ωB97X-D3(BJ) run on gaseous Zr(OMe)4(OMe2)⁺, doublet, cation of: (dimethyl ether)tetramethoxozirconium finished: max Hirshfeld ρ_spin(OMe) over individual ligands = 0.95, Hirshfeld spin population on the dimethyl ether ligand = 0.00